First-principles data

r2SCAN gives In3PTe3 (space group Pmn2_1) a high-frequency dielectric constant ε_∞ (r2SCAN) of 9.79. r2SCAN gives ZnAlPSe (space group R3m) a high-frequency dielectric constant ε_∞ (r2SCAN) of 6.83. r2SCAN predicts that Na3InS3 (space group C2/c) has a high-frequency dielectric constant ε_∞ (r2SCAN) of 3.67. r2SCAN predicts that Ca2PI (space group R-3m) has a high-frequency dielectric constant ε_∞ (r2SCAN) of 5.38. r2SCAN predicts that La3Ga5O12 (space group Ia-3d) has a high-frequency dielectric constant ε_∞ (r2SCAN) of 3.99. r2SCAN predicts that ordered ZnTe0.8Se0.2 (space group P3m1) has a high-frequency dielectric constant ε_∞ (r2SCAN) of 7.45. r2SCAN gives TlBS2 (space group R-3m) a high-frequency dielectric constant ε_∞ (r2SCAN) of 7.13. r2SCAN gives SrAl2SiO3N2 (space group P2_12_12_1) a high-frequency dielectric constant ε_∞ (r2SCAN) of 3.38. r2SCAN gives Y3AlO6 (space group Cmc21) a high-frequency dielectric constant ε_∞ (r2SCAN) of 3.68. r2SCAN gives Cd2ZnTe2Se (space group Imm2) a high-frequency dielectric constant ε_∞ (r2SCAN) of 7.42. r2SCAN gives C3AsN3F8 (space group C2/c) a high-frequency dielectric constant ε_∞ (r2SCAN) of 2.15. r2SCAN predicts that KLuZnTe3 (space group Cmcm) has a high-frequency dielectric constant ε_∞ (r2SCAN) of 6.40. r2SCAN gives Ga2MoO6 (space group P4_2/mnm) a high-frequency dielectric constant ε_∞ (r2SCAN) of 5.99. r2SCAN gives Bi2MoO6 (space group Cmce) a high-frequency dielectric constant ε_∞ (r2SCAN) of 8.01. r2SCAN gives Ge2N3H (space group Cmc2_1) a high-frequency dielectric constant ε_∞ (r2SCAN) of 4.29. r2SCAN predicts that Cu2SiSe3 (space group Cc) has a high-frequency dielectric constant ε_∞ (r2SCAN) of 10.18. r2SCAN predicts that LaAsS (space group Pnma) has a high-frequency dielectric constant ε_∞ (r2SCAN) of 11.66. r2SCAN gives geikielite (MgTiO3) (space group R-3) a high-frequency dielectric constant ε_∞ (r2SCAN) of 4.38. r2SCAN predicts that Be2Si2AsP3 (space group C2) has a high-frequency dielectric constant ε_∞ (r2SCAN) of 8.95. r2SCAN gives Sc2H3As3O9 (space group Pnma) a high-frequency dielectric constant ε_∞ (r2SCAN) of 3.31. r2SCAN predicts that Bi2OF4 (space group C2/c) has a high-frequency dielectric constant ε_∞ (r2SCAN) of 3.80. r2SCAN predicts that ZrSnO4 (space group Cmmm) has a high-frequency dielectric constant ε_∞ (r2SCAN) of 4.31. r2SCAN predicts that AlSe (space group R3m) has a high-frequency dielectric constant ε_∞ (r2SCAN) of 5.60. r2SCAN predicts that Ag2Al2Te3S (space group C2) has a high-frequency dielectric constant ε_∞ (r2SCAN) of 7.10.